Calculated properties

| compound | symmetry | case | theory | remark | result |
|---|---|---|---|---|---|
| Zr3Mn2Ga6 | Pmmn | Ge substituting for Ga (9-fold site), 8.33% Ge | DFT (r2SCAN) | - | DOS near E_F (about ±0.4 eV) 0.455 states/eV per atom; degree of spin polarisation around E_F -10.00 %; net magnetic moment of the simulation cell (spin only) 9.032 μB; largest atomic spin magnetic moment 2.783 μB |
| orthorhombic molybdenum digermanide | - | - | optB86b-vdW | - | DOS near E_F (about ±0.4 eV) 0.142 states/eV per atom |
| Co3NiSi8 | Pm-3m | Cu substituting for Ni, 1 in 4 | DFT-LDA | doubtful | DOS near E_F (about ±0.4 eV) 0.274 states/eV per atom |
| WMoGeSi₃ | P4mm | neutral W on the Ge site, 24-atom cell | DFT (PBEsol) | - | DOS near E_F (about ±0.4 eV) 0.313 states/eV per atom |
| rock-salt zirconium nitride | Fm-3m | neutral N self-interstitial, 32-atom cell | r2SCAN+rVV10 | - | DOS near E_F (about ±0.4 eV) 0.316 states/eV per atom |
| CoNi₃Si₈ | Cmmm | As incorporated on the Si sublattice (next to 2 Co, 2 Ni and 6 Si), 1 in 16 | DFT-LDA | - | DOS near E_F (about ±0.4 eV) 0.243 states/eV per atom |
| Ba₂CuWO₆ | I4/m | - | DFT (PBE) | doubtful: the average over energy may be far from the value at the Fermi level itself, and can even change the other way | DOS near E_F (about ±0.4 eV) 0.128 states/eV per atom; degree of spin polarisation around E_F -30.55 % |
| AgInTe2 | R-3m | Mg substituting for In, 1 in 7 | DFT (PBEsol) | - | DOS near E_F (about ±0.4 eV) 0.487 states/eV per atom |
| Ta₂NbSi₉C₁₂ | P31m | - | DFT-LDA | - | DOS near E_F (about ±0.4 eV) 0.295 states/eV per atom |
| Zr₃Ta₂C₅ | C2/m | neutral C monovacancy (site 2 of 3), 30-atom cell | DFT (r2SCAN) | - | DOS near E_F (about ±0.4 eV) 0.243 states/eV per atom |
| ordered Sn₀.₆₂₅Ge₀.₃₇₅ | P-43m | As incorporated on the Ge sublattice, 1 in 12 | r2SCAN+rVV10 | - | DOS near E_F (about ±0.4 eV) 0.119 states/eV per atom |
| TaWSe₄ | P-6m2 | neutral Se on the W site, 24-atom cell | rev-vdW-DF2 | - | DOS near E_F (about ±0.4 eV) 0.529 states/eV per atom |
| Zr₂HfTiGe₄Si₄ | C2 | - | DFT (r2SCAN) | - | DOS near E_F (about ±0.4 eV) 0.319 states/eV per atom; enthalpy of mixing ΔH_mix from the C2 end members ZrTiGe₂Si₂ and ZrHfGe₂Si₂ 0.539 meV atom⁻¹ |
| Ni₃Cd₃S₄ | Pm | P incorporated on the S sublattice (next to 1 Ni), 25% P | DFT (PBE) | - | DOS near E_F (about ±0.4 eV) 0.494 states/eV per atom |
| TaSi₃C₂Ge₂ | Pm | neutral Cu at an interstitial site, 32-atom cell | DFT (PBE) | - | DOS near E_F (about ±0.4 eV) 0.236 states/eV per atom |
| MgAl₂ | Cmmm | neutral Al monovacancy (site 2 of 3), 36-atom cell | DFT (PBEsol) | - | DOS near E_F (about ±0.4 eV) 0.415 states/eV per atom |